With DFT (r2SCAN), we obtain for the (111) surface plane of CuNi<sub>2</sub>O<sub>4</sub> in No. 227 a surface energy γ of 1.29 J/m².

With DFT (r2SCAN), we obtain for the (011) surface plane of As<sub>2</sub>MnRu in No. 31 an adsorption energy of CO calculated with the r²SCAN functional of -1.852 eV.

With DFT (r2SCAN), we obtain for the (211) surface plane of bcc K (remark: perhaps lowered by a distortion) a surface energy γ of 0.13 J/m². Experimentally, K (bcc, Im-3m) has a mean surface energy of 0.149 J/m².

With DFT (r2SCAN), we obtain for Mg<sub>2</sub>N<sub>3</sub>Nb in No. 36 a mean atomic volume of 13.2 Å3/atom.

With DFT (r2SCAN), we obtain for AlC<sub>3</sub>Nb<sub>4</sub> MAX phase a heat of formation of -0.65 eV/atom.

With the study of a defect (r2SCAN+rVV10, against HSE06's band edges, with one trapped carrier's self-interaction removed), we obtain for silver incorporated on the zinc sublattice in CdTe<sub>5</sub>Zn<sub>4</sub> in No. 156 a mid-gap defect formation energy in the most favourable chemical-potential limit of -0.15 eV.

Calculations on the (10-10) surface plane of Ni<sub>3</sub>Se<sub>8</sub> in No. 148 with RPBE yield a DFT-RPBE adsorption energy E<sub>ads</sub> of H of 0.13 eV, a DFT-RPBE adsorption energy E<sub>ads</sub> of O of 1.82 eV and a hydrogen adsorption energy minus oxygen adsorption energy calculated with the RPBE functional of -1.69 eV.

Calculations on CFO<sub>2</sub>Rb in No. 11 with DFT (r2SCAN) yield a density of 2.71 g/cm^3, a signed distance to the hull of all other phases (positive above) of 14 meV/atom and a cohesive energy of 4.94 eV/atom.

With hybrid DFT (HSE06), we obtain for AlCu<sub>2</sub>GaSe<sub>4</sub> in No. 82 a hole Fermi surface complexity factor (HSE06) of 0.9, a hole mass m<sub>h</sub> along the lowest-mass direction with the HSE06 hybrid functional of 0.55 m_0, a HSE06 hole effective mass along the heaviest direction of 0.85 m_0, a minimum same-k energy spacing between the topmost valence band and the next near the valence band maximum in HSE06 of 0.06 eV, an assured valence-band Fermi surface complexity factor N<sub>v</sub>*K* from HSE06 of 0.9 and an assured HSE06 hole DOS effective mass of 0.67 m_0.

Calculations on Cd<sub>3</sub>RuSe<sub>16</sub>Zn<sub>12</sub> in No. 121 with r2SCANh yield a heat of formation of -0.78 eV/atom.

Calculations on BaCdPF in P4/nmm with r2SCAN+rVV10 yield a computed energy gap of 1.43 eV.

Calculations on PdS<sub>3</sub>Si in No. 12 with hybrid DFT (HSE06) yield a computed minimum direct energy gap of 2.63 eV and a computed electronic band gap E<sub>g</sub> with SOC included of 2.33 eV.

Calculations on N<sub>3</sub>TaTh in No. 62 with r2SCAN+rVV10 yield a computed energy gap of 0.95 eV.

With hybrid DFT (HSE06), we obtain for Ba<sub>4</sub>Nb<sub>2</sub>O<sub>12</sub>W in No. 160 a HSE06 Fermi surface complexity factor for electrons of 1.1, a HSE06 electron effective mass along the lightest direction of 0.93 m_0, a largest principal electron effective mass (HSE06) of 6.86 m_0, a minimum vertical separation between the two lowest conduction bands near the CBM (HSE06) of 0.12 eV, an assured electron Fermi-surface complexity factor N<sub>v</sub>*K* at the HSE06 level of 1.1 and an assured electron DOS mass m<sub>de</sub> calculated with the HSE06 hybrid functional of 1.42 m_0.

With hybrid DFT (HSE06), we obtain for PPuS<sub>4</sub> in No. 2 a computed energy gap of 2.71 eV.

With DFT (LDA), we obtain for GeHoTi in No. 129 a heat of formation of -0.75 eV/atom.

With DFT (r2SCAN), we obtain for AgFSrTe in No. 129 a density of 6.24 g/cm^3, a signed distance to the hull of all other phases (positive above) of -16 meV/atom and a cohesive energy of 4.11 eV/atom.

Calculations on AgF<sub>4</sub>Hg in No. 140 with hybrid DFT (HSE06) yield a computed minimum direct energy gap of 3.23 eV and a computed electronic band gap E<sub>g</sub> with SOC included of 2.53 eV.

Calculations on Ba<sub>2</sub>In<sub>5</sub>Mg<sub>3</sub> in No. 115 with DFT (r2SCAN) yield a mean atomic volume of 29.7 Å3/atom.

Calculations on Sr4Zr3TiO12 in I4mm with r2SCAN+rVV10 yield a density of 5.27 g/cm^3, a signed distance to the hull of all other phases (positive above) of 53 meV/atom and a cohesive energy of 6.81 eV/atom.

Calculations on the (20-1) surface plane of Al<sub>3</sub>PdSr<sub>2</sub> in No. 8 with DFT (r2SCAN) yield a surface energy γ of 0.57 J/m².

With DFT (r2SCAN), we obtain for the (20-1) surface plane of Ga<sub>3</sub>PdZr<sub>2</sub> in No. 8 a surface energy γ of 1.58 J/m².

With HSEsol, we obtain for CaCd<sub>16</sub>Hg<sub>8</sub>Mg<sub>7</sub>Se<sub>32</sub> in No. 111 a magnetization M of 0.00 μB/atom.

Calculations on the (210) surface plane of Ga<sub>16</sub>Ru<sub>7</sub>Sc<sub>6</sub> in No. 225 with r2SCAN+rVV10 yield a surface energy γ of 1.79 J/m².

Calculations on fcc Th with DFT (r2SCAN) yield a mean energy for a set of vacant lattice sites of 2.24 eV.

Calculations on Nd<sub>3</sub>Pt<sub>4</sub>Zn<sub>4</sub> in No. 71 with DFT (r2SCAN) yield a density of 11.26 g/cm^3, a signed distance to the hull of all other phases (positive above) of -12 meV/atom and a N(E<sub>F</sub>) of 0.47 per eV per atom.

With DFT (r2SCAN), we obtain for YTa3N6 in P21/m an elongation of the equilibrium crystal habit of 1.02, a particle flatness (Wulff model) of 1.31, a surface area fraction of the dominant form on the equilibrium crystal shape of 30 %, a Wulff-averaged surface energy of 1.414 J/m², a formation energy of a 5 nm nanoparticle of -1.244 eV/atom and a sphericity of the equilibrium crystal shape of 0.89.

Calculations on Pt<sub>3</sub>Sn in No. 59 (spin polarization neglected) with DFT (r2SCAN) yield a density of 17.82 g/cm^3, a cohesive energy of 5.34 eV/atom and a N(E<sub>F</sub>) of 0.374 per eV per atom.

Calculations on zincblende MgTe with TDDFT on the F centre (PBE0, in an embedded cluster) yield a mean F-band absorption energy E<sub>abs</sub> from time-dependent DFT of 2.11 eV, a lowest F-center absorption energy (TDDFT) of 2.11 eV and an energy splitting ΔE of the F center's optical absorption band in TDDFT of 0.00 eV.

With the study of doping limits (r2SCAN, against HSE06's band edges), we obtain for α-CdP<sub>2</sub> an n-type doping limit below the conduction band minimum of -0.051 eV and an E<sub>pin</sub>(p-type) − E<sub>VBM</sub> of -0.34 eV.

With DFT (r2SCAN), we obtain for the (010) surface of Ta3Al in Cmcm a surface energy γ of 2.37 J/m².

Calculations on AsCdSbSn in No. 9 with r2SCAN+rVV10 yield a shear modulus of 22 GPa and an elastic modulus (E) of 59 GPa.